First-principles data

According to DFT (r2SCAN), YPd3Au2 in Cmmm has a lightness in the CIE L*a*b* color space of 75, a CIELAB a* of 1, a CIE b* of 0.00 and a C* value in CIELAB color space of 1.